Computed values

The reaction SiCl2(g) + Cl* → SiCl3* (insertion in a surface bond) at a surface Si atom on Cl-covered Si(001)-2×1, strained by −3.0% in its plane (2.22 nm² cell) was studied in r²SCAN+rVV10 (remark: not checked against measurements), where its ΔE‡ (from the adsorbed state) equals 0.40 eV, its transition-state energy relative to the separated reactants equals 0.11 eV, its energy barrier of the reverse step equals 1.54 eV and its overall kinetic barrier (largest cumulative energy climb between any state and a later one) equals 0.40 eV.

Within r2SCAN meta-GGA, an O vacancy near the interface of amorphous SiO2 on amorphous InGaZnO4 (model 2) (0.5 Å into the amorphous SiO2 from interface 2, at a site bonded to 1 Si + 2 Zn) (remark: one site in one model; a metastable level in HSE06; includes a wider rearrangement of the stack; the same calculation in HSE06 missed its lab check) is found to have an Et − Ev (+1/0), a-InGaZnO4 of 1.29 eV.

an intermediate of the gas-phase silylation Rh(hfac)(CO)2 + Si2H6 → Rh(SiH3)(CO)2 + SiH3OC(CF3)(CHC(CF3)(O)) (singlet, whose only reacting bonds are the old Rh-O and the new Rh-Si; hfac: hexafluoroacetylacetonate) was studied in PBE0-D3(BJ)//ωB97X-D3(BJ) (remark: not checked against measurements), where its enthalpy minus the summed enthalpies of the isolated reactants, all at 298 K equals -33.1 kJ mol⁻¹.

Within r²SCAN on r²SCAN+rVV10 geometries, the reaction La-O + H2O → La-OH + H-O of one molecule with one La-O bond in amorphous LaAlO3 (mean over 2 typical bonds) (remark: barely checked against measurements; a learned potential made the glass; probably about 0.2 eV too low, to judge by coupled cluster on molecules; the search is unsure in glasses with a metal; many such bonds gave no path; the molecule may have easier ways to react; at some sites the attacked bond doesn't fully break; at some sites a higher saddle may lie on the way) is found to have an energy of the transition state with respect to the separated reactants (free molecule and glass) of 0.39 eV.